Calculated properties

With r2SCAN+rVV10, we obtain for the etch step *NbOCl + *Cl → NbOCl2(g) (the Nb is an adatom, and takes Cl from the terrace) on Nb(110) with 3.3 Cl per nm² on its terrace (1.23 nm² cell) (remark: not checked against measurements; the open-shell product is less sure) a maximum energy climb along the path through desorption, from any state to a later one of 5.84 eV.
Calculations on the reaction Ru(tmm)(CO)3 → Ru(tmm)(CO)2* + CO* (Ru(tmm)(CO)3 = tricarbonyl(trimethylenemethane)ruthenium) at a full inhibitor layer of 3-hexyne (bound by hexyne → C6H9* + ½ H2; 3.4 per nm²) on bare W(110) (1.48 nm² cell) with r2SCAN+rVV10 (remark: not checked against measurements; a higher saddle may lie on the way) yield an energy of the transition state with respect to the separated reactants of 2.35 eV, an activation barrier relative to the adsorbed state of 2.85 eV and a change in transition-state energy on inhibition, inhibited minus uninhibited, most favourable site on each surface of 8.08 eV.
Calculations on the reaction HfBr* + F* + HBr(g) → HfBr2* + HF(g) at a top Hf atom (originally bonded to 6 F) on non-crystalline HfOF2 (surface area of 1.39 nm² per cell) with RPBE//r2SCAN+rVV10 (remark: not checked against measurements; one site of one small amorphous model) yield an energy of reaction for ligand uptake of 0.70 eV.
With r2SCAN molecular dynamics, we obtain for one impact of a neutral 4 eV Xe atom on pristine Pt(111) (angle to normal: 45°, impact parameters: 1.09 Å and 1.00 Å (two top-layer Pt atoms), slab temperature: 0 K, depth origin: topmost host atom, positive downward) (remark: one trajectory, not a mean) a projectile depth at 148.6 fs of -2.06 Å, a projectile depth at 178.6 fs of -2.16 Å, a projectile depth at 214.6 fs of -2.52 Å, a projectile depth at 250.6 fs of -2.94 Å, a projectile depth at 322.6 fs of -3.80 Å and a projectile depth at 358.6 fs of -4.23 Å.
With r²SCAN, we obtain for an O vacancy holding one H in amorphous InGaZnO4 of low density (4.75 g/cm³) (charge +1, with H bonded to Ga at 1.58 Å, In at 2.43 Å, and 2.68 Å from the nearest O) (remark: a learned potential made the glass; this method's wavenumbers just missed their lab check) a wavenumber of the stiffest harmonic H mode of 1810 cm-1 and a net Bader charge of H of -0.45 e.
Calculations on a single Cl-for-O substitution in an amorphous oxide with cation composition In:Ga:Zn = 4:1:1 (oxygen site, original nearest neighbors: Ga 2.07 Å, In 2.18 Å, In 2.19 Å, In 2.20 Å) with r²SCAN (remark: a learned potential made the glass; not checked against measurements; one site in one model) yield an energy of reaction of ½Cl2 with the oxygen vacancy of charge +2 to give a filled site of charge +1 (Fermi level at the bottom of the conduction band, negative if energetically favourable) of -0.47 eV.
With r2SCAN+rVV10, we obtain for the reaction LaH2* + F* → La vacancy + LaH2F(g) at a top La atom (originally bonded to 9 F) on LaF3(0001) slab (surface area of 1.33 nm² per cell) (remark: not checked against measurements) an energy cost of releasing the etch product from the surface into the gas phase of 6.59 eV.
Calculations on the gas-phase ligand-exchange reaction TaI5 + SiH3N(CH3)2 → Ta(N(CH3)2)I4 + SiH3I with transition-state theory with Eckart tunneling on ωB97M-V//ωB97X-D3(BJ) (remark: not checked against measurements) yield a log10 of the bimolecular rate constant in cm³/(molecule·s) at 100 °C (high-pressure limit) of -21.7, a log10 of the bimolecular rate constant in cm³/(molecule·s) at 200 °C (high-pressure limit) of -20.6, a log10 of the bimolecular rate constant in cm³/(molecule·s) at 300 °C (high-pressure limit) of -19.9 and a log10 of the bimolecular rate constant in cm³/(molecule·s) at 400 °C (high-pressure limit) of -19.4.
With LDA, we obtain for Si-doped monoclinic ZrO2 (P21/c) with 6.25% of cation sites substituted (epitaxially strained to the (001) plane of the polar phase at -1% biaxial strain, in its own lowest-energy orientation, single Zr30Si2O64 SQS) (remark: not checked against measurements; the monoclinic phase is strongly distorted) a pseudocubic short-axis length of 4.954 Å, an intermediate pseudocubic lattice parameter of 5.184 Å and a pseudocubic long-axis length of 5.350 Å.
Calculations on the bcc Mo(110) / bcc W(110) junction (listed from the bottom up, strained by up to 0.3%, each crystal's close-packed rows turned from the last one's by 32°) with PBEsol + Landauer transport (remark: the same calculation in r2SCAN missed its lab check; an idealized interface) yield an area-specific resistance of 1.32 fΩ m², a mean electron reflectance for upward incidence from the lower Mo of 63.6 %, a ⟨R⟩ for electrons impinging from the top W lead of 51.0 % and a Landauer–Büttiker conductance per unit area of 0.4350 ×10¹⁵ S/m².
Calculations on the gas-phase dissociative electron attachment e⁻ + AsH2(OEt) → AsH(OEt)⁻ + H with r2SCAN-D4//ωB97X-D3(BJ) (remark: not checked against measurements) yield a 0 K thermochemical threshold energy of 1.93 eV.
With RPBE on rescaled r2SCAN geometries, we obtain for a free-standing (100) slab, 1.9 nm thick, of cubic RuSi (Pm-3m) (13 atomic planes, both outermost planes Si, [010] transport at 300 K) (remark: not checked against measurements) a Sharvin conductance per width GSh/W at a Fermi-level offset of -0.2 eV of 14.3 G₀/nm, a Sharvin conductance per width GSh/W at a Fermi-level offset of -0.1 eV of 16.0 G₀/nm, a Sharvin conductance per width GSh/W at a Fermi-level offset of +0.1 eV of 14.6 G₀/nm and a Sharvin conductance per width GSh/W at a Fermi-level offset of +0.2 eV of 12.6 G₀/nm.
With r2SCAN+rVV10, we obtain for an unsupported (0001) slab of corundum-type α-Al2O3 (space group R-3c) containing 6 cation layers (bare slab, Miller indices for a 4.8 × 4.8 × 13.0 Å cell) (remark: not checked against measurements) an average bond distance in metal layer 1 counting inward from the surface (mean of top and bottom) of 1.798 Å, an average bond distance in metal layer 2 counting inward from the surface (mean of top and bottom) of 1.900 Å and an average bond distance in metal layer 3 counting inward from the surface (mean of top and bottom) of 1.902 Å.
Calculations on the B–Ba pair (neutral atoms, isolated) (lowest-energy state found, with respect to the isolated atoms) with scalar-relativistic r2SCAN (remark: not checked against measurements) yield a pair interaction energy at an interatomic distance of 1.6 Å of 3.992 eV, a pair interaction energy at an interatomic distance of 1.8 Å of 0.754 eV, a pair interaction energy at an interatomic distance of 2 Å of -0.838 eV and a pair interaction energy at an interatomic distance of 2.2 Å of -1.804 eV.
With transition-state theory on RPBE//r2SCAN+rVV10, we obtain for the reaction PH3(g) + H* → PH2* + H2(g) (exchange with a surface group; the two bonds swap partners) at a surface Si atom at a step's edge on H/Si(001)-(2×1) with unrebonded SB-type steps (A = 4.73 nm² per surface cell) (remark: not checked against measurements) a log₁₀ of the rate of crossing the barrier from the gas, per free site, in s⁻¹, at p = 1 Torr and T = 400 °C of -16.2, a log₁₀ of the rate of crossing the barrier from the gas, per free site, in s⁻¹, at p = 1 Torr and T = 600 °C of -11.8, a log₁₀ of the rate of crossing the barrier from the gas, per free site, in s⁻¹, at p = 1 Torr and T = 800 °C of -9.0 and a log₁₀ of the rate of crossing the barrier from the gas, per free site, in s⁻¹, at p = 1 Torr and T = 1000 °C of -7.1.
With r2SCAN+rVV10, we obtain for a surface Si atom (bonded to 3 O, and to Cl of the adsorbate; 1.2 Å below the adsorbate-free surface's top heavy atom) beside reacted Cl2 (split into CH3Cl (with CH3 from the slab, with no bond to the surface) and Cl (on Si)) on non-crystalline SiO2 carrying 4.1 Si-CH3 terminations per nm² of surface (adsorbate coverage of 0.69 per nm²) (remark: one small patch, and a learned potential made the glass; other products may be lower) a d_min(Si–O) of 1.62 Å, a d_max(Si–O) of 1.63 Å and a surface–adsorbate Si–Cl bond length of 2.02 Å.